{"formula": "triclinic Cs₄Ga₂(NH₂)(OH)₂F₇", "sg": "P1", "case": "(001) face", "xc": "r²SCAN", "surface energy per unit area [J m⁻²]": 0.2}
{"formula": "Li2Ni4GeSi", "sg": "Pmmn", "xc": "r2SCAN+rVV10", "magnetic moment per atom [Bohr magnetons per atom]": 0.0}
{"formula": "orthorhombic HfZr₂TiSi₆Se₂", "sg": "Amm2", "case": "(001) face", "xc": "r²SCAN", "remark": "on the first side of (001), next to Se and Zr", "r2SCAN H₂(g) dissociative chemisorption barrier [eV]": 2.1, "DFT-r2SCAN transition-state energy for bond cleavage in H₂ [eV]": 2.10, "dissociative chemisorption energy of H₂ with fragments on neighbouring sites at the r²SCAN level [eV]": 1.83}
{"formula": "trigonal ScMg₂", "sg": "P3̄m1", "case": "(0001) face", "xc": "r²SCAN", "workfunction [eV]": 4.0}
{"formula": "cubic Sc₆WN₈", "sg": "Fm3̄m", "case": "He interstitial (Heᵢ)", "xc": "r²SCAN", "binding energy of a single interstitial He atom [eV]": -0.60, "relaxation volume of one He interstitial [Å3]": 2.4, "He-induced change in net cell magnetic moment (one atom added) [μ_B]": 0.00}
{"formula": "tetragonal Ba₃Sr₂Sc₄WO₁₃", "sg": "P4/mmm", "xc": "r²SCAN", "magnetic moment per atom [Bohr magnetons per atom]": 0.0}
{"formula": "Mo2Au2CO2", "sg": "R-3m", "xc": "r²SCAN", "energy relative to the most stable decomposition products [meV atom⁻¹]": 59}
{"formula": "triclinic Zn₂₃N₁₆", "sg": "P1", "xc": "r²SCAN", "atomic volume [Å³ per atom]": 12}
{"formula": "ZB indium(III) arsenide", "xc": "HSE", "theoretical direct gap Eg^dir [eV]": 0.42, "measured": "band gap 0.35 eV (300 K)"}
{"formula": "monoclinic Ba₅SrMg₂Si₄O₁₆", "sg": "P2/c", "xc": "PBE0", "magnetic moment per atom [Bohr magnetons per atom]": 0.0}
{"formula": "orthorhombic YScSe₃", "sg": "Fddd", "xc": "r2SCAN+rVV10", "density [g/cc]": 4.74, "energy relative to the most stable decomposition products [meV atom⁻¹]": 25, "cohesive energy [eV/atom]": 5.38}
{"formula": "monoclinic Ti₈Ru₁₃Ge₇", "sg": "Cm", "case": "neutral missing Ti atom (v(Ti)), Ti-rich", "xc": "r²SCAN", "defect formation energy [eV]": 0.1}
{"formula": "rhombohedral CsAg₄Sb₂", "sg": "R3̄m", "xc": "r2SCAN+rVV10", "density [g/cc]": 7.18, "energy relative to the most stable decomposition products [meV atom⁻¹]": 19, "cohesive energy [eV/atom]": 2.89, "electronic DOS g(EF) [per eV per atom]": 0.26}
{"formula": "monoclinic Zn₃₀PtTe₂₄S₅", "sg": "C2", "xc": "HSEsol", "theoretical energy band gap [eV]": 1.5}
{"formula": "MgBeAsN3", "sg": "Cc", "xc": "HSE", "theoretical energy band gap [eV]": 5.0}
{"formula": "rhombohedral PdAg₂F", "sg": "R3m", "xc": "r²SCAN", "density [g/cc]": 9.60, "energy relative to the most stable decomposition products [meV atom⁻¹]": 33, "electronic DOS g(EF) [per eV per atom]": 0.41}